Calculated properties

Within r2SCAN+U, ZnNiMnO₄ [No. 91] is found to have an electron effective mass of 1.80 mₑ.

Within r2SCAN+U+rVV10 shifted to the HSE06 gap, CsMnInBr₄ [No. 11] is found to have a direct absorption edge (α = 1 μm⁻¹) of 3.48 eV, a calculated onset–gap separation (E_onset − E_gap) of 0.02 eV, a direct absorption edge (α = 10 μm⁻¹) of 3.92 eV, an α_dir(589 nm) of 0.00 per μm and an ideal solar cell efficiency η (thickness L = 0.5 μm, direct absorption) of 1.3 %.